First-principles data

crystal, system, method, remark, result
Be(0001) on an AlF₃(11−20) substrate, -, r2SCAN+rVV10 with HSE06 band edges, -, electron barrier 2.24 eV
AlAs0.75Sb0.25/In0.125Al0.875As0.375Sb0.625 on In0.5Al0.5As(001), -, HSE06 with spin–orbit coupling, -, electron barrier from the first layer into the second 0.222 eV; hole barrier from the first layer into the second -0.409 eV; theoretical first layer's gap 1.512 eV; theoretical second layer's gap 1.325 eV
interface of AlAs with Al₀.₆₈₇₅Ga₀.₃₁₂₅As₀.₉₃₇₅P₀.₀₆₂₅ grown on GaAs(001), -, HSE06 with spin–orbit coupling, -, electron barrier from the first layer into the second 0.146 eV; hole barrier from the first layer into the second -0.161 eV; theoretical first layer's gap 1.971 eV; theoretical second layer's gap 1.957 eV
Ni(111) on a diamond-structured C(001) substrate, -, r2SCAN+rVV10, -, spacing 1.61 Å
Nb(110) on MgF2(100) (rutile structure), -, r2SCAN+rVV10, -, spacing 2.05 Å
"Ir₂Si deposited on Si(111), with Se segregated at the interface", -, r2SCAN with HSE06 band edges, this method failed its lab check, electron barrier 0.58 eV; hole barrier 0.54 eV
a-Zn₀.₆Sc₀.₄O₁.₂/SiGe₃, -, dielectric-dependent PBE0, a learned potential made the glass; this method failed its lab check, theoretical insulator gap 4.378 eV
TiGa₃(112) on Gd₂Ti₂O₇(100), -, r2SCAN+rVV10, -, shortest distance across 1.84 Å; interface dipole 0.27 eV
C-for-N substitution at the TiN(111)/GaN(10-10) interface, 3.03 x 10^14 cm^-2, HSE06, the contact is strongly strained; the reference site may not be converged; a lone dopant may differ; an idealized interface; the same calculation in r2SCAN failed its lab check on Si and Ge, segregation energy (from the interior of GaN) -1.82 eV; segregation energy (from the interior of TiN) 0.72 eV; partition energy (inside TiN less inside GaN) -2.54 eV
Sn substituting for Si at the MoSi₂(001)/Si(110) interface, 1.59 x 10^14 cm^-2, HSE06, the contact is strongly strained; an idealized interface; the same calculation in r2SCAN failed its lab check, "energy relative to the main interface site (in place of Si, in the interior of Si) 0.59 eV; energy relative to the main interface site (in place of Si, in the second atomic layer of Si) 0.42 eV; energy relative to the main interface site (in place of Si, in the first atomic layer of Si) 0.00 eV; energy relative to the main interface site (in place of Si, in the interior of MoSi2) 1.85 eV"
interface of NaTaO₃ with BiAlO₃ grown on BiAlO₃(001), -, a dielectric-dependent hybrid with spin–orbit coupling, this method failed a lab check: barrier for electrons, electron barrier from the first layer into the second -0.390 eV
Cu3Au(111) on N-ended Ta2N(11−21) (ε-Fe2N structure), -, r2SCAN+rVV10, -, work of separation 2.03 J/m²; work of adhesion (at most twice the metal's surface energy) 2.03 J/m²; contact angle 76 degrees; spacing 1.50 Å
Ca₃SnO(110) on GaSe(0001) [P6₃/mmc], -, r2SCAN+rVV10, -, work of separation 0.47 J/m²; shortest distance across 3.04 Å; interface dipole -1.58 eV
P6/mmm ZrB2(10-11) on Pm-3m CoGa(110), -, r2SCAN+rVV10, -, work of separation 3.42 J/m²; shortest distance across 2.10 Å; contact potential -0.81 eV
Ir(111) on a C49-structured TiSi₂(010) substrate, -, r2SCAN+rVV10, -, spacing 1.84 Å
SiO₂(amorphous)/HfO₂(largely crystalline) with a layer of 75% Ra–25% Y mixed oxide, -, r2SCAN with HSE06's opening, a learned potential made the glass, theoretical slab gap 4.533 eV